Computed values

Cl at a Σ = 5 (001) twist boundary in fcc Cu (Cu substitutional site, 1.1 Å off the boundary plane, 1 solute/0.64 nm²) was studied in r2SCAN meta-GGA (remark: this method missed its lab check), where its E_seg vs. substitutional solute in bulk Cu (E_seg < 0: segregation favored) equals -0.90 eV.